Formula & Symmetry & Case & Theory & Remark & Result \\
\hline
Cs4KCuO2Se & No. 123 & - & DFT (LDA) & - & calculated largest energy gap near the Fermi level 0.597 eV; calculated electronic gap between occupied and empty levels 0.597 eV \\
Cr3B2(101) & No. 127 & 8.9 Å thick & SevenNet-l3i5 (machine-learned potential) & - & surface energy σ 4.36 J m⁻² \\
NbV3Te8 & No. 166 & ultrathin sheet, 2-layer & r2SCAN+D3(BJ) & - & cleaving energy 0.31 J m⁻² \\
ScPt2Zn2Ga2 & No. 166 & neutral antisite Zn on the Sc sublattice (Zn(Sc)), vs. pure elements, 28 atoms/cell & DFT-r2SCAN & - & defect formation enthalpy ΔH_f 2.29 eV \\
MoCr8(101) & No. 139 & 8.1 Å thick & DFT-r2SCAN & - & mean nearest-neighbour (NN) spacing 2.312 Å; film thickness t from the outermost nuclear positions 6.915 Å; shortest interatomic distance d_min 2.185 Å \\
triiron boride (Fe3B) & No. 62 & (010) surface plane, 13.0 Å thick & MACE-MPA-0 (machine-learned potential) & - & surface energy σ 3.09 J m⁻² \\
iron tetrachloride (FeCl4) & No. 65 & neutral interstitial Fe (Fe(i)), Cl-rich limit, 30-atom supercell & MACE-MPA-0 (machine-learned potential) & doubtful: it includes the strain energy of another functional's geometry & defect formation enthalpy ΔH_f -0.02 eV \\
SrMg2Ir4Si4 & No. 121 & neutral Ir monovacancy (V(Ir)), vs. pure elements, 33 atoms/cell & DFT-HSE06 & doubtful: it includes the strain energy of another functional's geometry & defect formation enthalpy ΔH_f 2.61 eV \\
HfPt9Zn2 & No. 123 & Au replacing Pt (Au(Pt)) (site 3 of 4), 1 in every 18 substituted & vdW-DF2 & - & energy of substitution 0.25 eV \\
AlGa3S2Se4 & P1 & - & PET-MAD-S 1.6 (machine-learned potential) & - & Hill-averaged shear modulus G_H 22.07 GPa; E_VRH 54.14 GPa; highest Gamma-point phonon wavenumber of the calculated cell 472.7 cm-1; E_mix (ref. Ga2SSe2 and Al2SSe2, both Imm2) 1.027 meV per atom; isotropic Poisson ratio (VRH) 0.227; longitudinal wave speed c_L in a polycrystal 3.850 km s⁻¹ \\
Sr2Ca2Zn3 & No. 166 & - & optPBE-vdW & - & cell volume per atom 31.1 Å3/atom \\
Pt2PdB(110) & No. 63 & 9.7 Å thick & vdW-DF2 & doubtful: it includes the strain energy of another functional's geometry & surface energy σ 1.09 J m⁻² \\
PdAu6In & No. 69 & - & DFT-HSE06 & - & mean density of states in a window of roughly ±0.4 eV centred on E_F 0.270 states/eV per atom \\
TaCu2(11-20) & No. 191 & 8.4 Å thick & vdW-DF3-opt1 & - & electron work function 5.16 eV \\
hexagonal YH3O3(0001) & - & 5.2 Å thick & DFT-PBEsol & - & conduction band minimum below the vacuum level 1.66 eV \\
Zn2GeTe4 & No. 121 & neutral Te monovacancy (V(Te)), supercell of 35 atoms & DFT-r2SCAN & - & average outward breathing displacement of the defect's nearest neighbours 0.247 Å; largest displacement magnitude among host-lattice atoms 0.604 Å \\